First-principles data

1. a-InGaZnO4 at a low density of 5.53 g/cm³, 11 O atoms (those within 4 Å of the defect) at an O vacancy (charge 0; the missing O was bonded to 2 Ga and 3 Zn; nearest metals Zn at 1.7 Å, Ga at 1.7 Å, Ga at 2.3 Å, Zn at 2.4 Å and Zn at 2.5 Å): DFT (r2SCAN) (remark: not checked against measurements; a learned potential made the glass) mean initial-state O 1s core-level shift (CLS) in binding energy vs. the same atoms without the defect 0.07 eV